{"formula": "NaPdPS₄", "sg": "Fmmm", "case": "neutral missing S atom, 28-site supercell, all Δμ = 0 relative to the elemental phases", "xc": "DFT (PBEsol)", "formation enthalpy [eV]": 1.65}
{"formula": "YCuAl2", "sg": "C2/m", "case": "neutral Y vacancy (20-fold site), 36-atom cell, from the pure elements", "xc": "DFT-LDA", "remark": "doubtful: it includes the strain energy of another functional's geometry", "formation enthalpy [eV]": 4.03}
{"formula": "La2Pd4Ge3Si", "sg": "P-4m2", "case": "neutral Ge vacancy (5-fold site), 30-atom cell, from the pure elements", "xc": "DFT (PBEsol)", "formation enthalpy [eV]": 2.71}
{"formula": "TiPdZnAl", "sg": "F-43m", "case": "neutral antisite Pd on the Zn sublattice, 32-site supercell, all Δμ = 0 relative to the elemental phases", "xc": "r2SCAN meta-GGA", "formation enthalpy [eV]": -1.27}
{"formula": "CdSnZnO3", "sg": "P21/m", "case": "neutral Cd-on-Sn antisite, 24-atom cell, from the pure elements", "xc": "mBEEF", "remark": "doubtful: it includes the strain energy of another functional's geometry", "formation enthalpy [eV]": 1.45}
{"formula": "Zn₂Ga₂Al₃", "sg": "P-1", "case": "neutral missing Al atom (next to 6 Al, 3 Ga and 3 Zn), 28-site supercell, all Δμ = 0 relative to the elemental phases", "xc": "DFT (PBEsol)", "formation enthalpy [eV]": 0.43}
{"formula": "wolframite-type FeVO4", "sg": "P2/c", "case": "neutral V-on-Fe antisite, 24-atom cell, from the pure elements", "xc": "r2SCAN meta-GGA", "remark": "not the ground state", "formation enthalpy [eV]": -2.75}
{"formula": "Sr₂OTe", "sg": "P4/nmm", "case": "neutral native O interstitial, 32-site supercell, all Δμ = 0 relative to the elemental phases", "xc": "r2SCAN meta-GGA", "formation enthalpy [eV]": -1.00}
{"formula": "CaPt3B", "sg": "P-6m2", "case": "neutral H interstitial, 30-atom cell, from the pure elements", "xc": "HSE06 hybrid DFT", "remark": "doubtful: it includes the strain energy of another functional's geometry", "formation enthalpy [eV]": 0.53}
{"formula": "Y₃Mn₂Ge₇", "sg": "P2/m", "case": "neutral antisite Ge on the Mn sublattice, 24-site supercell, all Δμ = 0 relative to the elemental phases", "xc": "HSE06 hybrid DFT", "remark": "doubtful: it includes the strain energy of another functional's geometry", "formation enthalpy [eV]": -0.03}
{"formula": "InGaPSb", "sg": "Pmm2", "case": "neutral In-on-Sb antisite (next to 4 In), 32-atom cell, from the pure elements", "xc": "MS1", "remark": "doubtful: it includes the strain energy of another functional's geometry", "formation enthalpy [eV]": 0.77}
{"formula": "W₂Ru₅Ir", "sg": "I4/mmm", "case": "neutral missing Ru atom (next to 8 Ru and 4 W), 32-site supercell, all Δμ = 0 relative to the elemental phases", "xc": "SOGGA", "remark": "doubtful: it includes the strain energy of another functional's geometry", "formation enthalpy [eV]": 3.44}
{"formula": "ordered Si₀.₅Sn₀.₅", "sg": "Fmmm", "case": "neutral missing Si atom, 32-site supercell, μ_Sn at the Sn-rich limit", "xc": "r²SCAN+D3(BJ)+SOC", "remark": "doubtful: it includes the strain energy of another functional's geometry", "formation enthalpy [eV]": 1.43}
{"formula": "LiNbIrAl", "sg": "F-43m", "case": "neutral missing Li atom, 32-site supercell, all Δμ = 0 relative to the elemental phases", "xc": "DFT (PBEsol)", "remark": "doubtful", "formation enthalpy [eV]": 0.89}
{"formula": "MgLaPtGe₂", "sg": "I-4m2", "case": "neutral missing La atom, 25-site supercell, all Δμ = 0 relative to the elemental phases", "xc": "AM05", "remark": "doubtful: it includes the strain energy of another functional's geometry", "formation enthalpy [eV]": 4.67}
{"formula": "ordered AlP₀.₂₅As₀.₇₅", "sg": "R3m", "case": "neutral antisite P on the As sublattice (site 1 of 3), 32-site supercell, all Δμ = 0 relative to the elemental phases", "xc": "DFT (PBEsol)", "formation enthalpy [eV]": -0.26}
{"formula": "ordered PbHf₀.₅Ti₀.₅O₃", "sg": "Cm", "case": "neutral missing O atom (site 1 of 4), 30-site supercell, all Δμ = 0 relative to the elemental phases", "xc": "HSE06 hybrid DFT", "remark": "doubtful: it includes the strain energy of another functional's geometry", "formation enthalpy [eV]": 4.65}
{"formula": "InGa₂Al₄N₇", "sg": "R3m", "case": "neutral missing N atom (site 4 of 7), 42-site supercell, all Δμ = 0 relative to the elemental phases", "xc": "r²SCAN+D3(BJ)-ATM", "formation enthalpy [eV]": 5.09}
{"formula": "I (elemental iodine)", "sg": "P2/c", "case": "neutral Xe at an interstitial site, 32-site supercell, all Δμ = 0 relative to the elemental phases", "xc": "HSE06+D3(BJ)", "remark": "doubtful: it includes the strain energy of another functional's geometry", "formation enthalpy [eV]": 1.51}
{"formula": "Li₂SO₄ (dilithium sulfate)", "sg": "Cmcm", "case": "neutral missing S atom, 42-site supercell, all Δμ = 0 relative to the elemental phases", "xc": "r2SCAN meta-GGA", "formation enthalpy [eV]": 9.34}
{"formula": "Mg₈LaZn₄", "sg": "I4/mmm", "case": "neutral antisite Zn on the La sublattice, 52-site supercell, all Δμ = 0 relative to the elemental phases", "xc": "r2SCAN meta-GGA", "remark": "doubtful", "formation enthalpy [eV]": 2.90}
{"formula": "HfZr2N3", "sg": "P-6m2", "case": "neutral N vacancy (site 3 of 3), 48-atom cell, from the pure elements", "xc": "mBEEF", "remark": "doubtful: it includes the strain energy of another functional's geometry", "formation enthalpy [eV]": 3.54}
{"formula": "MnCoP₆", "sg": "C2/m", "case": "neutral missing P atom (site 2 of 4), 32-site supercell, all Δμ = 0 relative to the elemental phases", "xc": "DFT (PBEsol)", "formation enthalpy [eV]": 2.78}
{"formula": "Ti₂In₂N", "sg": "R-3m", "case": "neutral antisite In on the Ti sublattice, 35-site supercell, all Δμ = 0 relative to the elemental phases", "xc": "BEEF-vdW", "remark": "doubtful: it includes the strain energy of another functional's geometry", "formation enthalpy [eV]": 3.52}